DFT results

Within r2SCAN, Ir₉FeZr₂ in #123 is found to have a Fermi-level DOS including spin-orbit effects of 0.73 per eV per atom and a cohesive energy including spin-orbit coupling of 6.65 eV per atom.
IrNbTi₂ in #131 was studied in r2SCAN, where its Fermi-level DOS including spin-orbit effects equals 0.73 per eV per atom and its cohesive energy including spin-orbit coupling equals 6.11 eV per atom.
Zr₂Hf₃YN₆ in #12 was studied in r2SCAN, where its Fermi-level DOS including spin-orbit effects equals 0.26 per eV per atom and its cohesive energy including spin-orbit coupling equals 7.10 eV per atom.
Within r2SCAN, RhScPo in #216 is found to have a Fermi-level DOS including spin-orbit effects of 0.02 per eV per atom.
Within r2SCAN, AcPdP in P-6m2 is found to have a Fermi-level DOS including spin-orbit effects of 0.23 per eV per atom.
Ti2W2Mn in I4/mmm was studied in r2SCAN, where its Fermi-level DOS including spin-orbit effects equals 0.99 per eV per atom and its cohesive energy including spin-orbit coupling equals 5.59 eV per atom.
IrLiGe in #129 was studied in r2SCAN, where its Fermi-level DOS including spin-orbit effects equals 0.22 per eV per atom.
Fr2InCl4 in I4/mmm was studied in r2SCAN+rVV10, where its Fermi-level DOS including spin-orbit effects equals 0.12 per eV per atom.